Calculated properties

r²SCAN with semicore states run on low-density non-crystalline InGaZnO4 (mass density 4.75 g/cm³), 96 O atoms, defect-free, quenched sample 2 (remark: such values missed their lab check; a learned potential made the glass) finished: mean abs(C_Q) of O-17 over all sites = 4.35 MHz, site-averaged magnitude of the ¹⁷O NMR quadrupolar coupling C_Q (73 sites with 3 metal atoms in the first coordination shell) = 4.89 MHz, site-averaged magnitude of the ¹⁷O NMR quadrupolar coupling C_Q (23 sites with 4 metal atoms in the first coordination shell) = 2.65 MHz